DFT results

| formula | case | theory | remark | E − E_ref (ref.: bulk monoclinic P21/c with isolated H2O at 0 K) [meV per cation] | parent-crystal ΔE vs. bulk monoclinic (P21/c) [meV per cation] |
|---|---|---|---|---|---|
| vacuum-separated Hf0.5Zr0.5O2 (011) slab containing 8 cation planes and constructed from the antipolar orthorhombic structure (space group Pbca) | Miller indices referred to a 10.0 × 5.2 × 5.1 Å cell, alternating Hf and Zr planes, 3 H2O adsorbed per 73 Å² cell on each surface | r2SCAN on r2SCAN+rVV10 geometries | not checked against measurements | 189.9 | 40.9 |